Computed values

[r2SCAN+rVV10] TaW2N3 (P-6m2), +2% biaxial strain in the (0001) plane: computed band gap Eg = 0.0 eV
[PBEsol] Sn3Ge5 (Cm, No. 8), shear strain of +4.5% between the [010] and [100] directions: computed band gap Eg = 0.0 eV
[PBE] Ta3WC4 (C2/m, No. 12), +3% (001) biaxial strain, out-of-plane dimension fixed: average DOS within approximately ±0.2 eV of the Fermi level = 0.385 states/eV per atom, strain energy per atom = 45.37 meV atom⁻¹, mean in-plane stress (negative in compression) = 21.12 GPa
[PBEsol] GeSi2N4 (Pm, No. 6), biaxially strained by +0.5% in the (100) plane: length of lattice vector a = 7.752 angstrom, unit cell dimension b = 2.992 angstrom, lattice parameter c = 7.833 angstrom, crystallographic density Dx = 3.895 g/cm³, average nearest-neighbor distance ⟨dNN⟩ = 1.757 angstrom, shortest bond length from Si to its first coordination sphere = 1.727 angstrom